Calculated properties

SnSi3Ge4 (Pm) | LC-ωPBE | calculated largest gap near E$_{F}$: 4.844 eV | calculated ε(lowest unoccupied) − ε(highest occupied): 4.844 eV
In$_{6}$AlAs$_{2}$Sb$_{5}$ (Cm, #8), neutral indium vacancy ($\mathrm{V_{In}}$) (site 3 of 6), 42-atom cell | r²SCAN (remark: doubtful) | total spin magnetic moment of the cell: 0.496 Bohr magnetons | largest local magnetic moment (spin contribution): 0.057 Bohr magnetons
InNH5OF4 (P-1) | evGW@r2SCAN | calculated largest gap near E$_{F}$: 9.786 eV | calculated ε(lowest unoccupied) − ε(highest occupied): 9.786 eV
(010)-oriented FeSeO surface (P2$_{1}$/c, #14), 5.2 Å film | GGA-PBEsol | mean nearest-neighbour (NN) spacing: 1.973 Å | vertical distance between the film's topmost and bottommost nuclei: 4.756 Å | minimum nearest-neighbour distance: 1.831 Å
Ni6Ga2N (Fm-3m) | HSE06 | DOS within ~0.4 eV of E$_{F}$: 0.338 states/eV per atom
BiSb$_{3}$Te$_{6}$, (010) surface slab, about 8 Å thick (on the ordered crystal's own axes), with S for the outermost Te | HSE06 | calculated smallest direct gap: 1.088 eV
Ru$_{3}$PtPd$_{2}$Si$_{3}$ (Pm, #6), neutral silicon-on-palladium antisite defect ($\mathrm{Si_{Pd}}$) (3-fold site), 36-atom cell, from the pure elements | r2SCAN+SOC (remark: doubtful: it includes the strain energy of another functional's geometry) | formation enthalpy: -0.1 eV
(010)-oriented Zr$_{5}$NbC$_{6}$ surface (C2/m, #12), 9.8 Å film | optPBE-vdW (remark: doubtful: it includes the strain energy of another functional's geometry) | surface energy: 3.3 J/m²
SrCaPdGa (Amm2, #38) | PET-OMat-S (machine-learned potential) | compression modulus: 30 GPa
In$_{3}$GaSe$_{4}$Te$_{4}$ (P1, #1) | PET-MAD-S 1.6+D3(BJ) (machine-learned potential) | compression modulus: 31 GPa
Sr2PbO4-type Cd$_{2}$SnO$_{4}$, substitutional silicon impurity at the cadmium site ($\mathrm{Si_{Cd}}$), 1 in 8 | HSE12 | calculated largest gap near E$_{F}$: 1.304 eV | calculated ε(lowest unoccupied) − ε(highest occupied): 0.000 eV
monoclinic Sc$_{2}$O$_{3}$, substitutional yttrium impurity at the scandium site ($\mathrm{Y_{Sc}}$) (site 2 of 3), 1 in 18 | PET-OMat-S (machine-learned potential) | substitution energy: -0.1 eV
TaNb$_{2}$WS$_{8}$ (P$\bar{6}$m2, #187), neutral tantalum vacancy ($\mathrm{V_{Ta}}$), 48-atom cell | r2SCAN+D3(BJ) | DOS within ~0.4 eV of E$_{F}$: 0.493 states/eV per atom
CaMg$_{2}$Ir (Cmcm, #63) | HSE06 | calculated bandgap energy: 0.0 eV
In6GaTe6Se (Cm) | LDA | DOS within ~0.4 eV of E$_{F}$: 0.431 states/eV per atom
CrPdP, (10$\bar{1}$0) surface slab, about 11 Å thick, with Mo for the outermost Cr | r²SCAN (remark: doubtful) | WF: 4.4 eV